When Va_O[0] (site 7 of 10) in TaNbV₂O₁₀ in P1 (28-atom cell) is calculated with PBEsol+DMFT, the long-time d-shell moment in the paramagnet (maximum over sites) is 0.987 Bohr magnetons and the maximum equal-time d-shell moment is 1.636 Bohr magnetons.
We ran PBEsol+DMFT on Ti₂Mn₂VNiAl₂ in P-4m2 and found that its long-time d-shell moment in the paramagnet (maximum over sites) is 1.966 Bohr magnetons, its maximum equal-time d-shell moment is 2.669 Bohr magnetons and its ratio of the quasiparticle effective mass to the band mass is 2.653.
We ran PBEsol+DMFT on OsRuP4 in P2/m and found that its long-time d-shell moment in the paramagnet (maximum over sites) is 0.000 Bohr magnetons and its maximum equal-time d-shell moment is 1.402 Bohr magnetons.
When CsCl-type CoSi in Pm-3m is calculated with PBEsol+DMFT, the long-time d-shell moment in the paramagnet (maximum over sites) is 0.259 Bohr magnetons and the maximum equal-time d-shell moment is 1.315 Bohr magnetons.
When a SrMnNiAs₂(100) slab in I-4m2 (6.0 Å film) is calculated with PBEsol+DMFT, the long-time d-shell moment in the paramagnet (maximum over sites) is 3.227 Bohr magnetons and the maximum equal-time d-shell moment is 3.434 Bohr magnetons.
We ran PBEsol+DMFT on In substituting for Ru in RuCoNi2Al4 in P4/mmm (1 in 4) and found that its long-time d-shell moment in the paramagnet (maximum over sites) is 0.341 Bohr magnetons and its maximum equal-time d-shell moment is 1.369 Bohr magnetons.
When Mnᵢ[0] in MnAu₄Al₂ in I4/mmm (28-atom cell) is calculated with PBEsol+DMFT, the long-time d-shell moment in the paramagnet (maximum over sites) is 3.739 Bohr magnetons and the maximum equal-time d-shell moment is 3.832 Bohr magnetons.
We ran PBEsol+DMFT on a neutral Fe vacancy in YNb2Fe2 in I4/mmm (25-atom cell) and found that its long-time d-shell moment in the paramagnet (maximum over sites) is 2.303 Bohr magnetons and its maximum equal-time d-shell moment is 2.650 Bohr magnetons.